InMo3Re3Te8 (R3) was studied in r2SCAN+rVV10, where its shear modulus μ equals 32 GPa and its Young's modulus (Y) equals 80 GPa.
Cu2NiV2O8 (P21/c) was studied in r²SCAN, where its shear modulus μ equals 58 GPa and its Young's modulus (Y) equals 150 GPa.
Within r²SCAN, LuAg4 (I4/m) is found to have a shear modulus μ of 34 GPa and a Young's modulus (Y) of 91 GPa.
Within r2SCAN+rVV10, Ba2CaBi2 (Pnma) is found to have a shear modulus μ of 12 GPa and a Young's modulus (Y) of 30 GPa.
Tl2CoMnO6 (P21/c) was studied in r2SCAN+U, where its shear modulus μ equals 68 GPa and its Young's modulus (Y) equals 181 GPa.
Within r²SCAN, Cu4B9Se9 (P-1) is found to have a shear modulus μ of 17 GPa and a Young's modulus (Y) of 42 GPa.
Nb4SeS3 (P-6m2) was studied in PBEsol, where its shear modulus μ equals 100 GPa and its Young's modulus (Y) equals 253 GPa.
Within r²SCAN, Mo2TcSi (P42/mmc) is found to have a shear modulus μ of 127 GPa and a Young's modulus (Y) of 329 GPa.